L10 IrV; HSE06 hybrid DFT; near-Fermi-level density of states (DOS, window half-width ≈ 0.2 eV) 0.771 states/eV per atom; ⟨v_F⟩ 5.798 10⁵ m/s
InCu2Sn4 (R-3m); r2SCAN meta-GGA; near-Fermi-level density of states (DOS, window half-width ≈ 0.2 eV) 0.364 states/eV per atom
F3RbTa (Pm-3m), -2.25% (001) biaxial strain, out-of-plane dimension fixed; r2SCAN meta-GGA; frequency of the lowest Γ-point optical mode (negative values denote imaginary frequencies) 82.27 cm⁻¹
TaWMo2S8 (P3m1), +1.5% biaxial strain in the (0001) plane; MVS; near-Fermi-level density of states (DOS, window half-width ≈ 0.4 eV) 0.175 states/eV per atom